DFT results

At the vdW-DF-cx level, monoclinic Sr2HfRuO6 (C2/m) (under 10 GPa) shows a density of states within about 0.2 eV of the Fermi energy of 0.274 states/eV per atom, a spin polarisation near the Fermi level of -88.39 % and a largest single-site spin moment (m_max) of 1.323 μ_B.